* CdTe, copper interstitial migration, path: the lowest for long-range travel, charge +1: DFT-PBEsol (remark: a rival form or path lies close; not checked against measurements) migration volume (positive if pressure raises the barrier) -4.0 Å³, rate of change of the diffusion barrier with equibiaxial tensile strain in the (001) plane, lowest value over orientations 0 meV/%, dE_m/dε for in-plane biaxial strain, (001) plane (ε > 0 in tension, max. over orientations) 10 meV/%, (∂E_m/∂ε)_min over orientations, uniaxial stress along [110], tension positive -11 meV/%, upper limit over orientations of the slope of hopping barrier versus tensile strain, uniaxial loading along [110] 13 meV/%
* ZnO, platinum interstitial migration, path: the lowest for long-range travel within one plane, charge 0: DFT-PBEsol (remark: a rival form or path lies close; not checked against measurements) migration volume (positive if pressure raises the barrier) 0.0 Å³, slope of migration energy vs. tensile biaxial strain in the (001) plane -53 meV/%, (∂E_m/∂ε)_min over orientations, uniaxial stress along [100], tension positive -37 meV/%, upper limit over orientations of the slope of hopping barrier versus tensile strain, uniaxial loading along [100] 1 meV/%
* Si2N2O in Cmc21, Pd migration by the interstitial mechanism, path: the lowest for long-range travel along one line, charge +1: DFT-r2SCAN (remark: a rival form or path lies close; not checked against measurements) migration volume (positive if pressure raises the barrier) 5.5 Å³
* α-Co, vacancy-mediated rhenium diffusion on the cobalt sublattice, path: the lowest for long-range travel: RPBE (remark: a rival form or path lies close; this method missed its lab check) migration volume (positive if pressure raises the barrier) 2.3 Å³, slope of migration energy vs. tensile biaxial strain in the (001) plane -31 meV/%, (∂E_m/∂ε)_min over orientations, uniaxial stress along [100], tension positive -37 meV/%, upper limit over orientations of the slope of hopping barrier versus tensile strain, uniaxial loading along [100] 47 meV/%
* α-quartz GeO₂ in P3₁21, sulfur interstitial migration, path: the lowest for long-range travel along one line, charge 0: DFT-PBEsol (remark: a rival form or path lies close; not checked against measurements) migration volume (positive if pressure raises the barrier) -4.8 Å³, slope of migration energy vs. tensile biaxial strain in the (001) plane 65 meV/%, (∂E_m/∂ε)_min over orientations, uniaxial stress along [100], tension positive 15 meV/%, upper limit over orientations of the slope of hopping barrier versus tensile strain, uniaxial loading along [100] 25 meV/%
* GaAs, argon interstitial migration, path: the lowest for long-range travel, charge 0: DFT-HSE06 (remark: the same calculation in r2SCAN missed its lab check) migration volume (positive if pressure raises the barrier) 4.9 Å³, rate of change of the diffusion barrier with equibiaxial tensile strain in the (001) plane, lowest value over orientations -35 meV/%, dE_m/dε for in-plane biaxial strain, (001) plane (ε > 0 in tension, max. over orientations) -20 meV/%, (∂E_m/∂ε)_min over orientations, uniaxial stress along [110], tension positive -55 meV/%, upper limit over orientations of the slope of hopping barrier versus tensile strain, uniaxial loading along [110] 35 meV/%
* rhombohedral LaAlO₃, carbon interstitial migration, path: the lowest for long-range travel, charge -2: DFT-PBEsol (remark: rough, as the host's stress is far from linear; a rival form or path lies close; not checked against measurements) migration volume (positive if pressure raises the barrier) 4.1 Å³, slope of migration energy vs. tensile biaxial strain in the (001) plane -99 meV/%, (∂E_m/∂ε)_min over orientations, uniaxial stress along [100], tension positive -179 meV/%, upper limit over orientations of the slope of hopping barrier versus tensile strain, uniaxial loading along [100] 85 meV/%
* CuAu-I ordered In₀.₅Ga₀.₅As in P4̄m2, gold interstitial migration, an ordered alloy, path: the lowest for long-range travel within one plane, charge +1: DFT-HSE06 (remark: a rival form or path lies close; not checked against measurements) migration volume (positive if pressure raises the barrier) -6.3 Å³, slope of migration energy vs. tensile biaxial strain in the (001) plane 52 meV/%, lower limit over orientations of the change in hopping barrier per unit tensile strain, uniaxially stressed along [100] of the tetragonal cell -23 meV/%, max. dE_m/dε over orientations (uniaxial stress ∥ [100], tetragonal cell, tensile ε > 0) 74 meV/%
* alpha-BeO, nickel interstitial migration, path: the lowest for long-range travel within one plane, charge 0: DFT-r2SCAN (remark: a rival form or path lies close; not checked against measurements) migration volume (positive if pressure raises the barrier) 0.1 Å³, slope of migration energy vs. tensile biaxial strain in the (001) plane -24 meV/%, (∂E_m/∂ε)_min over orientations, uniaxial stress along [100], tension positive -61 meV/%, upper limit over orientations of the slope of hopping barrier versus tensile strain, uniaxial loading along [100] 80 meV/%
* HfSiO₄ in I4₁/amd, bromine interstitial migration, path: the lowest for long-range travel along one line, charge +1: DFT-r2SCAN (remark: a rival form or path lies close; not checked against measurements) migration volume (positive if pressure raises the barrier) 3.5 Å³, slope of migration energy vs. tensile biaxial strain in the (001) plane -131 meV/%, (∂E_m/∂ε)_min over orientations, uniaxial stress along [100], tension positive -197 meV/%, upper limit over orientations of the slope of hopping barrier versus tensile strain, uniaxial loading along [100] 72 meV/%
* sphalerite (ZnS), silver interstitial migration, path: the lowest for long-range travel, charge +1: DFT-PBEsol (remark: a rival form or path lies close; an unconfirmed saddle; not checked against measurements) migration volume (positive if pressure raises the barrier) 3.8 Å³, slope of migration energy vs. tensile biaxial strain in the (001) plane -15 meV/%, (∂E_m/∂ε)_min over orientations, uniaxial stress along [110], tension positive -21 meV/%, upper limit over orientations of the slope of hopping barrier versus tensile strain, uniaxial loading along [110] 5 meV/%
* θ-TaN, vacancy-mediated gold diffusion on the tantalum sublattice, path: the lowest for long-range travel within one plane: DFT-r2SCAN (remark: a rival form or path lies close; not checked against measurements) migration volume (positive if pressure raises the barrier) 1.3 Å³, slope of migration energy vs. tensile biaxial strain in the (001) plane -102 meV/%, (∂E_m/∂ε)_min over orientations, uniaxial stress along [100], tension positive -103 meV/%, upper limit over orientations of the slope of hopping barrier versus tensile strain, uniaxial loading along [100] 78 meV/%